formula	symmetry	case	functional	conduction band minimum below the vacuum level [eV]
Ba<sub>2</sub>CoGe<sub>2</sub>O<sub>7</sub>	P-42<sub>1</sub>m, tetragonal	(110) surface plane, top layer GeO, then 2 O, from the bulk band edges	DFT-HSE06	2.44
β-FeP<sub>4</sub>	C2/c, monoclinic	(001) surface plane, top layer P, then P and Fe, from the bulk band edges	DFT-HSE06	4.51